DFT results

Task: estimate the RPBE//rev-vdW-DF2 result for the reaction CH3C(CH2)CHC(CH3)CH2O* → dmpd* + O* on Ru(10-11) (dmpd: 2,4-dimethylpentadienyl) (remark: not checked against measurements).
Answer: reaction energy for separately adsorbed reactants and products -1.15 eV

Task: estimate the rev-vdW-DF2 result for the SiHCl2* → SiHCl* + Cl* step on ruthenium/silicon-terminated CsCl-type RuSi(110) (remark: not checked against measurements).
Answer: reaction energy for separately adsorbed reactants and products 0.56 eV

Q: What does HSE06-D3(BJ)//r²SCAN+rVV10 give for the etch step (*N)2SiF2 + F2(g) → (*N)SiF3 + *NF (F2 breaking the Si-N back bond; once the site has reacted with 1 HF; the site also has a dative bond to *NH2) on β-Si3N4(0001) with 6.0 NH2 and 6.0 NH per nm² (1.50 nm² cell) (remark: not checked against measurements)?
A: The energy of the product relative to the separated reactants is -2.94 eV.

Q: What does optB88-vdW//r²SCAN+rVV10 give for the reaction [C2H3O2]* + Mo(PhEt)2 → [C2H3O2]Mo(PhEt)* + PhEt (Mo(PhEt)2 = bis(ethylbenzene)molybdenum) at a full inhibitor layer of acetic acid (bound by AcOH + OH* → C2H3O2* + H2O; 5.4 per nm²), less one molecule per cell, on a-Al2O3 with an OH site density of 7.2 sites/nm² (1.11 nm² cell) (remark: not checked against measurements; one patch of a glass that a learned potential made; the reference layer relaxed to a lower form; the slab has a lower form)?
A: The ΔE_rxn (separated reactants → separated products) is 0.90 eV.